Computed values

| formula | case | method | remark | result |
|---|---|---|---|---|
| SiBCN glass (H atomic fraction 8%, model stoichiometry Si<sub>28</sub>B<sub>24</sub>N<sub>54</sub>C<sub>8</sub>H<sub>10</sub>) | reaction Si-C + CH3OH → Si-OCH3 + H-C of one molecule with one Si-C bond, at one 1.9 Å bond picked as typical, with the attacked Si bonded to 2 N and 2 C, and the leaving C to 2 B and 2 Si at angles of 95°, 115° and 130° to the bond | transition-state theory on r²SCAN+rVV10 | not checked against measurements; the glass is a bond-switching model; other bonds change too; includes the molecule's move from another atom, where it may react more easily; the attacked bond doesn't fully break; no tunnelling or back reaction | decadic logarithm of the kinetic prefactor in s⁻¹ with the zero-point vibrational term at 25 °C 13.1; decadic logarithm of the kinetic prefactor in s⁻¹ with the zero-point vibrational term at 400 °C 12.2; decadic logarithm of the kinetic prefactor in s⁻¹ with the zero-point vibrational term at 900 °C 11.9 |
| amorphous silicon nitride with excess silicon and 13 at.% incorporated H (SiN:H, simulated as Si<sub>52</sub>N<sub>56</sub>H<sub>16</sub>) | reaction Si-N + HCl → Si-Cl + H-N of one molecule with one Si-N bond, at one 1.76 Å bond picked for a low transition state, with the attacked Si bonded to 3 N and 1 Si, and the leaving N to 3 Si at angles of 106° and 117° to the bond | transition-state theory on r²SCAN+rVV10 | not checked against measurements; the glass is a bond-switching model; the highest of 2 saddles; the attacked bond doesn't fully break; no tunnelling or back reaction | decadic logarithm of the kinetic prefactor in s⁻¹ with the zero-point vibrational term at 25 °C 13.2; decadic logarithm of the rate coefficient in s⁻¹ for a molecule in the site neighbouring the bond at 400 °C 10.7; log10 of the reaction rate per bond in s⁻¹ at 400 °C, in equilibrium with the gas at 1 bar 6.7; decadic logarithm of the kinetic prefactor in s⁻¹ with the zero-point vibrational term at 400 °C 12.6; decadic logarithm of the rate coefficient in s⁻¹ for a molecule in the site neighbouring the bond at 900 °C 11.4; log10 of the reaction rate per bond in s⁻¹ at 900 °C, in equilibrium with the gas at 1 bar 6.3 |
| porous organosilicate glass (SiCOH) with a CH3:Si ratio of 2:3 (Si<sub>27</sub>C<sub>18</sub>O<sub>45</sub>H<sub>54</sub> model) | reaction Si-CH3 + CH3OH → Si-OCH3 + CH4 of one molecule with one Si-CH3 bond, at one 1.83 Å bond picked as typical, with the attacked Si bonded to 3 O and 1 C, and the leaving C to 3 H and 1 Si at angles of 110°, 110° and 112° to the bond | transition-state theory on r²SCAN+rVV10 | not checked against measurements; the glass is a bond-switching model; no tunnelling or back reaction | decadic logarithm of the kinetic prefactor in s⁻¹ with the zero-point vibrational term at 25 °C 13.5; decadic logarithm of the rate coefficient in s⁻¹ for a molecule in the site neighbouring the bond at 400 °C -3.4; log10 of the reaction rate per bond in s⁻¹ at 400 °C, in equilibrium with the gas at 1 bar -6.8; decadic logarithm of the kinetic prefactor in s⁻¹ with the zero-point vibrational term at 400 °C 12.3; decadic logarithm of the rate coefficient in s⁻¹ for a molecule in the site neighbouring the bond at 900 °C 2.9; log10 of the reaction rate per bond in s⁻¹ at 900 °C, in equilibrium with the gas at 1 bar -1.6 |
| vitreous Hf<sub>2</sub>Si<sub>2</sub>O<sub>5</sub>N<sub>2</sub> | reaction Hf-O + NH3 → Hf-NH2 + H-O of one molecule with one Hf-O bond, at one 2.03 Å bond picked as typical, with the attacked Hf bonded to 5 O and 1 N, and the leaving O to 1 Si and 2 Hf at angles of 84° and 131° to the bond | transition-state theory on r²SCAN+rVV10 | not checked against measurements; a learned potential made the glass; other bonds change too; includes the molecule's move from another atom, where it may react more easily; the attacked bond doesn't fully break; no tunnelling or back reaction | decadic logarithm of the kinetic prefactor in s⁻¹ with the zero-point vibrational term at 25 °C 13.9; decadic logarithm of the kinetic prefactor in s⁻¹ with the zero-point vibrational term at 400 °C 13.4; decadic logarithm of the kinetic prefactor in s⁻¹ with the zero-point vibrational term at 900 °C 13.3 |
| vitreous HfSiO<sub>4</sub> | reaction Si-O + HCl → Si-Cl + H-O of one molecule with one Si-O bond, at one 1.62 Å bond picked as typical, with the attacked Si bonded to 4 O, and the leaving O to 2 Si at an angle of 138° to the bond | transition-state theory on r²SCAN+rVV10 | not checked against measurements; a learned potential made the glass; other bonds change too; includes the molecule's move from another atom, where it may react more easily; rough, as the saddle's unstable mode wasn't resolved; the attacked bond doesn't fully break; no tunnelling or back reaction | decadic logarithm of the kinetic prefactor in s⁻¹ with the zero-point vibrational term at 25 °C 12.2; decadic logarithm of the kinetic prefactor in s⁻¹ with the zero-point vibrational term at 400 °C 12.6; decadic logarithm of the kinetic prefactor in s⁻¹ with the zero-point vibrational term at 900 °C 12.8 |
| amorphous Zr2Al2O7 | reaction Al-O + H2 → Al-H + H-O of one molecule with one Al-O bond, at one 1.81 Å bond picked for a low transition state, with the attacked Al bonded to 5 O, and the leaving O to 1 Al and 2 Zr at angles of 101° and 125° to the bond | transition-state theory on r²SCAN+rVV10 | not checked against measurements; a learned potential made the glass; other bonds change too; the attacked bond doesn't fully break; no tunnelling or back reaction | decadic logarithm of the kinetic prefactor in s⁻¹ with the zero-point vibrational term at 25 °C 14.1; decadic logarithm of the kinetic prefactor in s⁻¹ with the zero-point vibrational term at 400 °C 13.4; decadic logarithm of the kinetic prefactor in s⁻¹ with the zero-point vibrational term at 900 °C 13.1 |